| crystal | symmetry | case | method | defect formation enthalpy ΔHf [eV] |
|---|---|---|---|---|
| AgRhGeS₄ | Imma, No. 74 | neutral S-on-Ge antisite, pure-element reservoirs, 28-atom supercell | vdW-DF3-opt2 | 2.24 |